First-principles data

1. interstitial hydrogen in amorphous indium gallium magnesium oxide (In:Ga:Mg = 1:1:1), 154-atom model no. 3, EF = E_CBM, chemical potential from ½H2: HSE06 (remark: a learned potential made the glass; not checked against measurements) formation energy at the most stable site in charge state +1 -0.65 eV, minimum formation energy across sites in the -1 charge state, excluding non-hydride configurations at -1 0.48 eV
2. interstitial hydrogen in amorphous indium tin oxide (In:Sn = 5:1), 155-atom model no. 1, EF = E_CBM, chemical potential from ½H2: r2SCAN (remark: a learned potential made the glass; not checked against measurements) formation energy at the most stable site in charge state +1 -1.91 eV, minimum formation energy across sites in the -1 charge state, excluding non-hydride configurations at -1 1.39 eV
3. interstitial hydrogen in amorphous indium gallium zinc oxide (In:Ga:Zn = 4:1:1), 174-atom model no. 4, EF = E_CBM, chemical potential from ½H2: HISS (remark: a learned potential made the glass; not checked against measurements) minimum formation energy across sites in the -1 charge state (O–H configuration with two electrons trapped nearby) -0.14 eV
4. oxygen vacancy in amorphous mixed In–Zn oxide, metal ratio In:Zn = 1:3, 153-atom model no. 1, EF = E_CBM, chemical potential from ½O2: HSE06 (remark: a learned potential made the glass; not checked against measurements) formation energy at the most stable site in charge state +2 1.53 eV
5. hydrogen interstitial in a-SnO2, 156-atom model no. 4, EF = E_CBM, chemical potential from ½H2: HSE06 (remark: a learned potential made the glass; not checked against measurements; includes a lasting rearrangement of the glass) minimum formation energy across sites in the -1 charge state (O–H configuration with two electrons trapped nearby) -0.84 eV
6. interstitial hydrogen in amorphous indium hafnium oxide (In:Hf = 5:1), 155-atom model no. 4, EF = E_CBM, chemical potential from ½H2: HSE06 (relaxed in HSE06) (remark: a learned potential made the glass; not checked against measurements) formation energy at the most stable site in charge state +1 -1.17 eV, minimum formation energy across sites in the -1 charge state, excluding non-hydride configurations at -1 0.71 eV
7. interstitial hydrogen in amorphous indium aluminum zinc oxide (In:Al:Zn = 3:1:2), 154-atom model no. 2, EF = E_CBM, chemical potential from ½H2: HISS (remark: a learned potential made the glass; not checked against measurements) formation energy at the most stable site in charge state +1 -0.95 eV, minimum formation energy across sites in the -1 charge state, excluding non-hydride configurations at -1 0.21 eV
8. interstitial hydrogen in amorphous indium germanium oxide (In:Ge = 5:1), 155-atom model no. 6, EF = E_CBM, chemical potential from ½H2: HSE06 (relaxed in HSE06) (remark: a learned potential made the glass; not checked against measurements; includes a lasting rearrangement of the glass) minimum formation energy across sites in the -1 charge state (O–H configuration with two electrons trapped nearby) 0.63 eV
9. interstitial H in amorphous In-Hf-Zn oxide (In:Hf:Zn = 3:1:2), 145-atom sample no. 4, Fermi level at the conduction band minimum, against ½H2: HSE06 (remark: a learned potential made the glass; not checked against measurements) formation energy at the most stable site in charge state +1 -0.78 eV, minimum formation energy across sites in the -1 charge state, excluding non-hydride configurations at -1 0.24 eV